First-principles data

With PET-MAD-S 1.6 (machine-learned potential), we obtain for tetragonal Y2RhPd (No. 139) an elastic constant C44 of 28.27 GPa, a Poisson's ratio (Hill average) of 0.333, a longitudinal speed of sound in a polycrystal of 4.162 km/s, a transverse speed of sound in a polycrystal of 2.082 km/s and an elastic Debye temperature of 253.3 K.
Calculations on Ta substituting for Ca (next to 12 Al, 3 Ca and 1 La) in Ca3LaAl8 (R3m) (8.33% Ta) with r2SCAN yield a lattice constant a of 5.627 Å, a lattice constant c of 27.61 Å, a mean distance from the doped site to its 16 nearest neighbours of 3.244 Å and a change in volume per atom of -2.357 %.
Calculations on a neutral Ba-site vacancy in tetragonal BaFeCoP2 (No. 119) (25 atoms/cell) with rev-vdW-DF2 yield a density of states within about 0.4 eV of the Fermi level of 0.442 states/eV per atom.
Calculations on the (001) surface plane of monoclinic Au2Ag8Zn (No. 12) (film thickness 12.3 Å) with r2SCAN yield a surface energy of 1.1 J/m².
With MACE-MPA-0 (machine-learned potential), we obtain for a neutral Ga vacancy in SrAg8Ga4 (C2/m) (26-atom cell, from the pure elements) a formation energy of 0.7 eV.
With optPBE-vdW, we obtain for the (100) surface plane of tetragonal SrCu2As2 (No. 129) (film thickness 10.6 Å) (remark: doubtful: it includes the strain energy of another functional's geometry) a surface energy of 0.8 J/m².
With r²SCAN+SOC, we obtain for the (110) surface plane of orthorhombic Ag3TeSe4 (No. 31) (film thickness 11.0 Å) an ionization energy of 5.5 eV.
With r²SCAN+SOC, we obtain for a neutral Pd-site vacancy in tetragonal Y4Rh3Pd (No. 123) (32-atom supercell, referenced to the pure elements) (remark: doubtful: it includes the strain energy of another functional's geometry) a formation energy of 1.7 eV.
Calculations on SnTe5 (P2/m) with r2SCAN yield a lattice constant a of 5.715 Å, a lattice constant b of 4.279 Å, a lattice constant c of 8.149 Å, a density of 6.326 g/cm³, a mean distance to the nearest neighbour of 2.960 Å and a β of the conventional cell of 94.63 °.
With PBEsol, we obtain for a neutral Cu-site vacancy in orthorhombic cesium copper tribromide (No. 20) (40-atom supercell, referenced to the pure elements) (remark: doubtful) a formation energy of 1.5 eV.
Calculations on the (110) surface plane of orthorhombic silver(III) oxide (No. 43) (film thickness 8.1 Å) with PBEsol yield a work function of 5.5 eV.
With LDA, we obtain for substitutional Ge on the Se site in hexagonal zinc selenide (site fraction 1/18) (remark: doubtful) a net spin moment of the cell of 0.244 μB and a largest spin moment on one atom of 0.102 μB.
With BLYP, we obtain for orthorhombic NaAg3ZrSe2S2 (No. 35) a volume of 29 Å³ per atom.
Calculations on Ta substituting for Co in Co3Si (P63/mmc) (1 in 18) with HSE06 yield a density of states within about 0.4 eV of the Fermi level of 0.447 states/eV per atom.
Calculations on a neutral Ti-site vacancy (site 5 of 5) in triclinic Ti5Nb2C6N (No. 1) (28-atom supercell, referenced to the pure elements) with PET-OMAD-S (machine-learned potential) yield a formation energy of 7.3 eV.
Calculations on the (11-20) surface of Mg2SeTe (R-3m) (6.0 Å film) with HSE06 yield an ionization energy of 4.9 eV.
Calculations on cubic LiSn15Se16 (No. 229) with r2SCAN yield a lattice constant a of 11.95 Å.
With PBEsol+SOC, we obtain for substitutional Fe on the Mn site in rhombohedral MgMnC2O6 (No. 148) (site fraction 1/4) a net spin moment of the cell of 19 μB, a largest spin moment on one atom of 4.501 μB and a largest orbital moment on one atom, in size of 0.697 μB.
With r2SCAN, we obtain for monoclinic Al3P2As (No. 4) a lattice constant a of 3.911 Å, a lattice constant b of 6.428 Å and a lattice constant c of 10.35 Å.
Calculations on Ti substituting for Cr in CrVMoO7 (P-1) (1 in 4) with PBEsol yield a net spin moment of the cell of 8 μB and a largest spin moment on one atom of 2.215 μB.
Calculations on the (110) surface plane of cubic MnAuCuAl (No. 216) (film thickness 4.3 Å) with PBEsol+DMFT yield a largest lasting moment of a d shell in the paramagnet of 3.878 μB and a largest instantaneous moment of a d shell of 3.951 μB.
Calculations on a 2D slab of monoclinic CdPSe2S (No. 12) (2L) with LDA yield an electron effective mass of 0.17 electron masses.
Calculations on the (100) surface plane of orthorhombic YbCeSe3 (No. 63) (film thickness 4.0 Å) with HSE06 (remark: doubtful: it includes the strain energy of another functional's geometry) yield a surface energy of 0.4 J/m².
Calculations on tetragonal Co2AuTe4 (No. 141) with PBEsol yield a density of states within about 0.4 eV of the Fermi level of 0.418 states/eV per atom.
With PET-OMat-S (machine-learned potential), we obtain for Hf4NiGe (I422) a bulk modulus of 118 GPa.
With r2SCAN, we obtain for the (11-20) surface of Mo2Ru3Ni (P-6m2) (8.2 Å film) a calculated band gap of 0.0 eV.
Calculations on the (100) surface plane of tetragonal TiGeO4 (No. 119) (film thickness 5.6 Å) with LDA yield an electron affinity of 4.8 eV.
With r²SCAN+SOC, we obtain for Br substituting for Te (site 1 of 2) in Zn4S2SeTe (P3m1) (1 in 8) a substitution energy of 0.6 eV.
Calculations on the (100) surface plane of K2NiF4-type dicalcium silicate (No. 139) (film thickness 8.9 Å) with r2SCAN yield a surface energy of 1.4 J/m².
With HISS, we obtain for the (010) surface plane of monoclinic RbKSe5 (No. 8) (film thickness 12.6 Å) (remark: doubtful: the cells may differ in a second way, such as a distortion that only some of them made, so their differences needn't come from the stated change) an ionization energy of 4.9 eV.
Calculations on Zn3Al2Si3N8 (Pm) with LDA yield a density of states within about 0.4 eV of the Fermi level of 0.118 states/eV per atom.
Calculations on substitutional Te on the Br site (site 1 of 2) in orthorhombic Cs4HBr3 (No. 65) (x_Te = 16.7%) with HSE06 yield a mean distance from the doped site to its 6 nearest neighbours of 3.853 Å and a change in volume per atom of 2.171 %.